DFT results

| crystal | system | method | remark | E_c,int from the path's maximum slope, forward direction [MV/cm] | E_c,int from the path's maximum slope, backward direction [MV/cm] |
|---|---|---|---|---|---|
| polar o-ZrO₂ with 6.25% of the cations replaced by Ga and 1.56% of the O sites left vacant as compensation | ε = -3% (biaxial), (001) film, Zr₃₀Ga₂O₆₃ SQS supercell, uniform P reversal, oxygen moving across the cation planes via a Pbcm structure | DFT (r2SCAN) | the same calculation in r2SCAN+rVV10 missed its lab check; real films switch at far lower fields | 13.0 | 10.3 |